DFT results

According to r²SCAN+rVV10, Rb₂CdGeS₄ in Pca2₁, #29 has an energy of formation of -1.02 eV/atom.

According to r2SCAN meta-GGA, ZnPt₃O₇ in R3̄, #148 has an energy of formation of -0.77 eV/atom.

According to r2SCAN meta-GGA, Mg₄Pd₃Cu in Im3̄m, #229 has an energy of formation of -0.55 eV/atom.

At the r2SCAN meta-GGA level, Cr₂BeSiB₂ in Amm2, #38 shows an energy of formation of -0.35 eV/atom.